Compound, Space group, Case, Method, Calculated minimum direct band gap [eV]
ordered Hf0.5Zr0.5S2, -, "atomically thin sheet, under an in-plane biaxial strain of +3%", LAK, 2.024
O2S3SeTiZr, -, atomically thin sheet, HSE06 hybrid DFT, 1.617
BrCl2Rb3, P-6m2, -, HSE06@PBE, 5.352
Ag7LiO4, C2/m, (100) plane strained biaxially by -1.5%, PBE0@PBE, 2.185